DFT results

DFT-LDA run on ordered In0.5Ga0.5P0.5Sb0.5 [No. 25], biaxial ε_∥ = +2%, (001) plane finished: energy relative to the unstrained cell = 5.733 meV/atom, mean in-plane stress, positive in tension = 1.718 GPa
Stillinger-Weber (force field) run on Zn6SSe3Te2 [No. 156] finished: shear modulus (Hill average) = 34.49 GPa, Young's modulus (Hill average) = 91.03 GPa, elastic constant C11 = 152.2 GPa, elastic constant C12 = 70.75 GPa, elastic constant C13 = 51.41 GPa, elastic constant C33 = 116.8 GPa
GGA-PBE run on SnSi2C3 [No. 8], biaxially strained by +1.5% in the (001) plane, cell otherwise fixed finished: calculated band gap = 1.04 eV
SevenNet-0 (machine-learned potential) run on Lu3InO6 [No. 6] finished: shear modulus (Hill average) = 49.13 GPa, Young's modulus (Hill average) = 132.5 GPa, Poisson's ratio (Hill average) = 0.348, longitudinal speed of sound in a polycrystal = 4.935 km/s, transverse speed of sound in a polycrystal = 2.383 km/s, elastic Debye temperature = 329.9 K
rSCAN run on VIrSi [F-43m] (remark: doubtful) finished: hole mass (harmonic mean over directions) = 0.856 m_e
vdW-DF2 run on PtNbS4 [No. 12] finished: density of states within about 0.2 eV of the Fermi level = 0.628 states/eV per atom
GGA-PBE run on TaTiGe2 [No. 25] (remark: doubtful: it includes the strain energy of another functional's geometry) finished: energy of formation = -0.28 eV per atom
PET-OMat-S (machine-learned potential) run on PtPdZr2GeSi [No. 25] (remark: without LO-TO splitting) finished: top optical phonon = 281 cm⁻¹
GGA-PBE run on ZrNbN2 [P4/mmm], +3.6% biaxial strain in the (001) plane, other dimensions held finished: calculated band gap = 0.00 eV
GGA-PBEsol run on Ti2CO2 [No. 119] finished: lattice constant a = 3.263 Å, lattice constant c = 11.85 Å, density = 3.679 g/cm³, mean distance to the nearest neighbour = 1.873 Å, shortest distance from C to its first shell of neighbours = 2.034 Å, longest distance from C to its first shell of neighbours = 2.034 Å
GGA-PBEsol run on Ni3Pt3Sb2 [No. 115] finished: density of states within about 0.2 eV of the Fermi level = 0.896 states/eV per atom
DFT-LDA run on Li2TaSbO6 [R3], +0.5% biaxial strain in the (0001) plane finished: lattice constant a = 5.109 Å, lattice constant c = 13.56 Å, density = 6.704 g/cm³, mean distance to the nearest neighbour = 1.955 Å, shortest distance from Sb to its first shell of neighbours = 1.959 Å, longest distance from Sb to its first shell of neighbours = 2.000 Å
PET-OMat-S (machine-learned potential) run on Hf3Sn4GeN8 [No. 6] finished: volume = 16.6 Å³ per atom
GGA-PBEsol run on PtCoFe6 [No. 38] finished: net moment = 2.26 μB per atom
SevenNet-l3i5 (machine-learned potential) run on CdSbSnBr [No. 59], -0.75% uniaxial strain parallel to [010] finished: volume = 29.9 Å³ per atom
GGA-PBE run on Nb4VN5 [P-6m2], +2% biaxial strain in the (0001) plane, other dimensions held finished: density of states within about 0.2 eV of the Fermi level = 0.153 states/eV per atom